Computed values

| Compound | Case | Theory | Remark | Initial-state In 1s core-level binding energy shift relative to the In average in the defect-free film [eV] | Initial-state ΔBE(In 1s) vs. the same atom without the defect [eV] |
|---|---|---|---|---|---|
| amorphous InGaO_x (In/Ga = 2/1) | In atom (bonded to 4 O; to 6 O without the defect; 2.39 Å from the defect) at interstitial H (charge -1; as a hydroxyl; nearest metals Ga at 2.3 Å, In at 2.4 Å, In at 2.5 Å, In at 2.7 Å and In at 2.8 Å) | DFT-r2SCAN | not checked against measurements; a learned potential made the glass; it may ionize in a larger cell; metals trap two of the electrons, and in HSE06 such forms are almost never as stable as charge +1; without the cell's charged background, about 0.2 eV higher per unit of positive charge; with the core hole its sign may differ | 0.35 | -0.27 |